Relaxed structures from a DFT study of the reaction Si2H6* → SiH3SiH2* + H* on Ni/Si-terminated NiSi(111) precovered with 2.6 PF3 per nm²

They can include metastable forms and reference structures, such as a clean host or a free molecule. Learned potentials proposed many of the starting structures, and made any amorphous part.

A slab (F9Ni42P3Si48), relaxed in rev-vdW-DF2 with the first 51 atoms held:
102
Lattice="12.2077 0 0 -3.6401 9.4845 0 0 0 25" pbc="T T F"
Si 10.925 0.632 6
Si 5.643 3.794 6
Si 0.36 6.955 6
Ni 10.224 2.833 6.214
Ni 4.942 5.995 6.214
Ni -0.341 9.156 6.214
Si 5.426 0.475 6.349
Si 0.144 3.637 6.349
Si 7.069 6.798 6.349
Si 1.746 1.488 6.425
Si 8.671 4.65 6.425
Si 3.389 7.811 6.425
Ni 3.874 2.291 6.56
Ni -1.409 5.453 6.56
Ni 5.516 8.614 6.56
Si 8.455 1.331 6.774
Si 3.172 4.492 6.774
Si -2.11 7.654 6.774
Ni 6.365 2.25 7.511
Ni 1.083 5.412 7.511
Ni 8.008 8.573 7.511
Ni -0.119 1.743 7.78
Ni 6.806 4.905 7.78
Ni 1.523 8.066 7.78
Si 9.998 2.662 8.517
Si 4.716 5.824 8.517
Si -0.567 8.985 8.517
Ni 2.372 1.702 8.731
Ni 9.297 4.863 8.731
Ni 4.015 8.025 8.731
Si 6.102 0.357 8.942
Si 4.499 2.505 8.866
Si 0.82 3.518 8.942
Si -0.783 5.667 8.866
Si 7.745 6.68 8.942
Si 6.142 8.828 8.866
Ni 8.229 1.16 9.077
Ni 2.947 4.321 9.077
Ni -2.336 7.483 9.077
Si 0.603 0.2 9.291
Si 7.528 3.361 9.291
Si 2.246 6.522 9.291
Ni 10.721 1.119 10.028
Ni 5.438 4.28 10.028
Ni 0.156 7.441 10.028
Ni 4.236 0.612 10.296
Ni -1.046 3.773 10.296
Ni 5.879 6.934 10.296
Si 2.147 1.531 11.033
Si 9.072 4.692 11.033
Si 3.789 7.854 11.033
Ni 6.725 0.565 11.221
Ni 1.45 3.725 11.202
Ni 8.36 6.889 11.24
Si 8.85 1.363 11.413
Si 3.591 4.518 11.404
Si -0.107 5.536 11.435
Si -1.702 7.668 11.392
Si 6.809 8.702 11.421
Si 5.189 2.378 11.463
Ni 0.391 0 11.553
Ni 7.314 3.181 11.591
Ni 2.029 6.326 11.56
Si 6.592 5.392 11.786
Si -0.291 2.232 11.863
Si 1.348 8.55 11.858
Ni 4.48 6.314 12.533
Ni 9.754 3.109 12.63
Ni -0.759 9.456 12.552
Ni 3.296 2.637 12.807
Ni -2.003 5.759 12.807
Ni 4.96 8.924 12.83
Si 6.613 0.334 13.598
Si 1.322 3.52 13.571
Si 8.178 6.542 13.631
Ni 7.414 8.775 13.623
Ni 5.788 2.578 13.687
Ni 0.447 5.686 13.655
Si 2.583 6.367 13.892
Si -2.683 9.395 13.868
Si 9.655 1.126 13.959
Si 7.902 3.546 13.975
Ni 6.324 5.118 13.981
Si -1.07 7.521 13.956
Si 4.232 1.026 14.118
Si 4.177 4.415 14.053
Ni -0.359 1.879 14.211
Si -1.098 4.151 14.21
Ni 1.132 8.238 14.206
Si 5.802 7.295 14.256
P 8.431 1.993 15.836
P 0.168 1.845 16.265
P 1.152 8.217 16.31
F 1.681 1.519 16.603
F 7.057 2.322 16.597
F 8.585 0.616 16.672
F 9.42 2.853 16.744
F 1.274 6.818 17.026
F -0.078 8.769 17.131
F 2.295 8.972 17.084
F 11.707 0.802 17.234
F 0.05 3.132 17.167
